Compound & Space group & Theory & Result \\
\hline
Sr2Ga3Si & Fmmm, orthorhombic & DFT (r2SCAN) & imaginary part of the dielectric constant due to interband transitions at 3 eV 12; imaginary part of the dielectric constant due to interband transitions at 5 eV 6.9 \\
LaPd6Au6 & Immm, orthorhombic & DFT (r2SCAN) & imaginary part of the dielectric constant due to interband transitions at 0.5 eV 97; imaginary part of the dielectric constant due to interband transitions at 0.75 eV 49; imaginary part of the dielectric constant due to interband transitions at 1 eV 30; imaginary part of the dielectric constant due to interband transitions at 1.25 eV 24; imaginary part of the dielectric constant due to interband transitions at 1.5 eV 19; imaginary part of the dielectric constant due to interband transitions at 2 eV 16 \\
Sr5AuZn4 & P4/mmm & DFT (r2SCAN) & imaginary part of the dielectric constant due to interband transitions at 3 eV 4.4; imaginary part of the dielectric constant due to interband transitions at 5 eV 5.0 \\
ordered Hf0.25Ti0.75Fe & P4/mmm, tetragonal & DFT (r2SCAN) & imaginary part of the dielectric constant due to interband transitions at 3 eV 33; imaginary part of the dielectric constant due to interband transitions at 5 eV 12 \\
ThRhSiH & P4/nmm, tetragonal & DFT (r2SCAN) & imaginary part of the dielectric constant due to interband transitions at 0.5 eV 32; imaginary part of the dielectric constant due to interband transitions at 0.75 eV 23; imaginary part of the dielectric constant due to interband transitions at 1 eV 21; imaginary part of the dielectric constant due to interband transitions at 1.25 eV 18; imaginary part of the dielectric constant due to interband transitions at 1.5 eV 18; imaginary part of the dielectric constant due to interband transitions at 2 eV 18 \\
HfTiCu4Al2 & P4/mmm, tetragonal & DFT (r2SCAN) & imaginary part of the dielectric constant due to interband transitions at 3 eV 11; imaginary part of the dielectric constant due to interband transitions at 5 eV 13 \\
CaNiGeSi2 & I4mm & DFT (r2SCAN) & imaginary part of the dielectric constant due to interband transitions at 3 eV 19; imaginary part of the dielectric constant due to interband transitions at 5 eV 9.8 \\
BaPdGe & P2_13, cubic & DFT (r2SCAN) & imaginary part of the dielectric constant due to interband transitions at 0.5 eV 34; imaginary part of the dielectric constant due to interband transitions at 0.75 eV 34; imaginary part of the dielectric constant due to interband transitions at 1 eV 28; imaginary part of the dielectric constant due to interband transitions at 1.25 eV 21; imaginary part of the dielectric constant due to interband transitions at 1.5 eV 14; imaginary part of the dielectric constant due to interband transitions at 2 eV 17 \\
ScNi7 & P-6m2, hexagonal & DFT (r2SCAN) & imaginary part of the dielectric constant due to interband transitions at 0.5 eV 112; imaginary part of the dielectric constant due to interband transitions at 0.75 eV 68; imaginary part of the dielectric constant due to interband transitions at 1 eV 54; imaginary part of the dielectric constant due to interband transitions at 1.25 eV 33; imaginary part of the dielectric constant due to interband transitions at 1.5 eV 28; imaginary part of the dielectric constant due to interband transitions at 2 eV 17 \\
ScZr2 & P6/mmm & DFT (r2SCAN) & imaginary part of the dielectric constant due to interband transitions at 0.5 eV 58; imaginary part of the dielectric constant due to interband transitions at 0.75 eV 40; imaginary part of the dielectric constant due to interband transitions at 1 eV 27; imaginary part of the dielectric constant due to interband transitions at 1.25 eV 22; imaginary part of the dielectric constant due to interband transitions at 1.5 eV 24; imaginary part of the dielectric constant due to interband transitions at 2 eV 22 \\
HfIrPdZn & I-4m2, tetragonal & DFT (r2SCAN) & imaginary part of the dielectric constant due to interband transitions at 0.5 eV 20; imaginary part of the dielectric constant due to interband transitions at 0.75 eV 22; imaginary part of the dielectric constant due to interband transitions at 1 eV 36; imaginary part of the dielectric constant due to interband transitions at 1.25 eV 27; imaginary part of the dielectric constant due to interband transitions at 1.5 eV 22; imaginary part of the dielectric constant due to interband transitions at 2 eV 19 \\
NiAuSb2 & P-3m1 & DFT (r2SCAN) & imaginary part of the dielectric constant due to interband transitions at 3 eV 14; imaginary part of the dielectric constant due to interband transitions at 5 eV 6.0 \\
V2NiAl & P4/mmm, tetragonal & DFT (r2SCAN) & imaginary part of the dielectric constant due to interband transitions at 0.5 eV 68; imaginary part of the dielectric constant due to interband transitions at 0.75 eV 37; imaginary part of the dielectric constant due to interband transitions at 1 eV 26; imaginary part of the dielectric constant due to interband transitions at 1.25 eV 24; imaginary part of the dielectric constant due to interband transitions at 1.5 eV 24; imaginary part of the dielectric constant due to interband transitions at 2 eV 24 \\
Mg3RhPd & Cmcm, orthorhombic & DFT (r2SCAN) & imaginary part of the dielectric constant due to interband transitions at 0.5 eV 72; imaginary part of the dielectric constant due to interband transitions at 0.75 eV 47; imaginary part of the dielectric constant due to interband transitions at 1 eV 37; imaginary part of the dielectric constant due to interband transitions at 1.25 eV 27; imaginary part of the dielectric constant due to interband transitions at 1.5 eV 17; imaginary part of the dielectric constant due to interband transitions at 2 eV 14 \\
Sc4Ir5In & P4/mmm, tetragonal & DFT (r2SCAN) & imaginary part of the dielectric constant due to interband transitions at 3 eV 7.4; imaginary part of the dielectric constant due to interband transitions at 5 eV 18 \\
ZrRh & Pnma, orthorhombic & DFT (r2SCAN) & imaginary part of the dielectric constant due to interband transitions at 3 eV 19; imaginary part of the dielectric constant due to interband transitions at 5 eV 14 \\